Simulation summary

We ran PBEsol on rescaled r2SCAN geometries on the V_Nb–O complex in Nb2N (P-31m) (O coordination: 5 Nb + 2 N, incl. E_f(V_Nb) vs. elemental Nb, O source: H2O, H2 released) (remark: not checked against measurements) and found that its solution energy E_sol excluding zero-point energy is 2.02 eV and its zero-point-corrected dissolution energy (zero-point term from r²SCAN) is 1.81 eV.
When Y on Nb's site in Nb4N3 (I4/mmm) (the lowest of the inequivalent sites) is calculated with PBEsol on r2SCAN geometries (remark: not checked against measurements), the defect formation energy of dissolved Y, chemical potentials fixed by bulk Y and bulk Nb is -0.31 eV.
When an excess Ir atom in BPSG with B:P:Si = 3:2:14 (q = 0, average of the lowest-energy sites of the cells) is calculated with PBEsol on r2SCAN geometries (remark: not checked against measurements; the glass is a bond-switching model), the formation energy in the Ir-rich limit (bulk Ir reference) is 4.63 eV and the E_sol (ref. free Ir atom) is -3.74 eV.
We ran r2SCAN on one excess Ta atom in hydrogenated a-SiN at 20 at.% H (q = 0, average of the lowest-energy sites of the cells) (remark: not checked against measurements; the glass is a bond-switching model; the glass settled further in some cells) and found that its formation energy in the Ta-rich limit (bulk Ta reference) is 1.73 eV and its E_sol (ref. free Ta atom) is -6.19 eV.
When B trapped at a vacancy in Fe (Im-3m) (ferromagnetic, B next to 14 Fe, including the vacancy's formation, B taken from B2H6 with release of H2) is calculated with r2SCAN on rescaled RPBE geometries (remark: not checked against measurements; this functional tends to overestimate metals' moments), the solution energy E_sol excluding zero-point energy is 0.86 eV and the solution energy including RPBE zero-point energy is 0.45 eV.
When a substitutional Zn impurity at the N site (Zn(N)) in MoN (Pnma) (element-rich limits at μ_i = μ_i(pure element) or where a vacancy formation energy reaches zero, other compounds neglected) is calculated with optB86b-vdW on r2SCAN geometries (remark: not checked against measurements; the perfect host can distort, which makes this less sure), the defect formation energy of dissolved Zn, Mo-rich chemical potentials, bulk Zn reference is 4.08 eV and the defect formation energy of dissolved Zn, N-rich chemical potentials, bulk Zn reference is 5.15 eV.
When a substitutional Sb impurity at the Ta site (Sb(Ta)) in TaC (Fm-3m) (element-rich limits at μ_i = μ_i(pure element) or where a vacancy formation energy reaches zero, other compounds neglected) is calculated with PBEsol on r2SCAN geometries (remark: not checked against measurements), the defect formation energy of dissolved Sb, Ta-rich chemical potentials, bulk Sb reference is 5.29 eV and the defect formation energy of dissolved Sb, C-rich chemical potentials, bulk Sb reference is 4.86 eV.
We ran RPBE on r2SCAN geometries on an additional hafnium atom in the amorphous Ru50Zr50 matrix (relaxed from the largest voids, site-averaged) (remark: not checked against measurements; a learned potential made the glass) and found that its formation energy in the Hf-rich limit (bulk Hf reference) is -0.15 eV.
When an excess Rh atom in BPSG with B:P:Si = 3:2:14 (total charge +2, E_F halfway between the band edges, sample mean over cells with the metal at each cell's lowest-energy site) is calculated with r2SCAN (remark: not checked against measurements; the glass is a bond-switching model), the formation energy in the Rh-rich limit (bulk Rh reference) is 5.36 eV and the E_sol (ref. free Rh atom) is -0.04 eV.
When a substitutional Ta impurity at the Ti site (Ta(Ti)) in TiSi (Pnma) is calculated with r2SCAN (remark: not checked against measurements), the defect formation energy of dissolved Ta, chemical potentials fixed by bulk Ta and bulk Ti is 0.49 eV.
We ran RPBE on r2SCAN geometries on a substitutional Nb impurity at the Rh site (Nb(Rh)) in RhSi (Pnma) (element-rich limits at μ_i = μ_i(pure element) or where a vacancy formation energy reaches zero, other compounds neglected) (remark: not checked against measurements; may not be converged with the cell's size) and found that its defect formation energy of dissolved Nb, Rh-rich chemical potentials, bulk Nb reference is 1.79 eV and its defect formation energy of dissolved Nb, Si-rich chemical potentials, bulk Nb reference is 0.21 eV.
We ran PBEsol on r2SCAN geometries on a substitutional vanadium impurity at the W site in W2N (I41/amd) (remark: not checked against measurements; the host's order may not be its lowest) and found that its defect formation energy of dissolved V, chemical potentials fixed by bulk V and bulk W is -1.47 eV.
We ran r2SCAN on a Sb substitutional (Sb(Ru)) in Ru (P63/mmc) (remark: not checked against measurements) and found that its Sb defect formation energy (reference: elemental bulk Sb) is 0.75 eV.
When an extra Ir atom in amorphous GeS2 (charge +1, Fermi level at mid-gap, mean over cells' lowest sites) is calculated with r2SCAN+rVV10 on r2SCAN geometries (remark: not checked against measurements; a learned potential made the glass; the guest binds to a flaw of the glass in some cells; the glass settled further in some cells), the formation energy in the Ir-rich limit (bulk Ir reference) is 0.53 eV and the E_sol (ref. free Ir atom) is -7.05 eV.
When an additional calcium atom in the amorphous Si2N2O matrix (q = 0, average of the lowest-energy sites of the cells) is calculated with DD-PBE0 on r2SCAN geometries (remark: not checked against measurements; a learned potential made the glass; the guest binds to a flaw of the glass in some cells; the glass settled further in some cells), the E_sol (ref. free Ca atom) is -3.99 eV.
We ran RPBE on r2SCAN geometries on a substitutional Rh impurity at the W site (Rh(W)) in WN (Pm-3m) (element-rich limits at μ_i = μ_i(pure element) or where a vacancy formation energy reaches zero, other compounds neglected) (remark: not checked against measurements) and found that its defect formation energy of dissolved Rh, W-rich chemical potentials, bulk Rh reference is 2.04 eV and its defect formation energy of dissolved Rh, N-rich chemical potentials, bulk Rh reference is 1.56 eV.
We ran r2SCAN on a substitutional Si impurity at the N site (Si(N)) in Ta5N6 (P63/mcm) (remark: not checked against measurements; the ideal crystal is unstable in this method) and found that its E_sol(Si) vs. bulk Si and N2 is 4.50 eV.
When an interstitial Ir in p-OSG (SiCOH), CH3/Si = 2/3 (total charge +2, E_F halfway between the band edges, sample mean over cells with the metal at each cell's lowest-energy site) is calculated with PBEsol on r2SCAN geometries (remark: not checked against measurements; the glass is a bond-switching model), the formation energy in the Ir-rich limit (bulk Ir reference) is 8.04 eV and the E_sol (ref. free Ir atom) is -0.33 eV.
When interstitial I in HfN (Fm-3m) (most stable site, I takes a site of N and pushes that atom out, I next to 6 Hf and 12 N, host N displaced off the lattice sites, I taken from I2 gas) is calculated with r2SCAN (remark: not checked against measurements; the lowest interstitial has a host atom off its site, which may take a high barrier to reach; the small cell strains the interstitial, raising its energy), the solution energy E_sol excluding zero-point energy is 14.18 eV and the ZPE-corrected solution energy is 14.22 eV.
When a substitutional Zr impurity at the Ti site (Zr(Ti)) in RuTi (Pm-3m) is calculated with PBEsol on r2SCAN geometries (remark: not checked against measurements), the defect formation energy of dissolved Zr, chemical potentials fixed by bulk Zr and bulk Ti is 0.60 eV.
We ran r2SCAN on Mo on Si's site in Pd2Si (P-62m) (the lowest of the inequivalent sites, rich limits set by the pure elements or spontaneous vacancies, ignoring other compounds) (remark: not checked against measurements) and found that its defect formation energy of dissolved Mo, Pd-rich chemical potentials, bulk Mo reference is 1.42 eV and its defect formation energy of dissolved Mo, Si-rich chemical potentials, bulk Mo reference is 3.50 eV.
We ran PBEsol on r2SCAN geometries on Re on Al's site in ScAl (Pm-3m) (remark: not checked against measurements) and found that its defect formation energy of dissolved Re, chemical potentials fixed by bulk Re and bulk Al is -0.03 eV.
When a substitutional Zn impurity at the Ti site (Zn(Ti)) in Ti2CN (I41/amd) (atomically ordered alloy) is calculated with RPBE on r2SCAN geometries (remark: not checked against measurements), the defect formation energy of dissolved Zn, chemical potentials fixed by bulk Zn and bulk Ti is 4.59 eV.
We ran r2SCAN on an additional rhodium atom in the amorphous Ge2As3Se5 matrix (q = 0, average of the lowest-energy sites of the cells) (remark: not checked against measurements; a learned potential made the glass; charge or spin leaves the guest in some cells; the guest binds to a flaw of the glass in some cells; the glass settled further in some cells) and found that its formation energy in the Rh-rich limit (bulk Rh reference) is -0.07 eV and its E_sol (ref. free Rh atom) is -5.47 eV.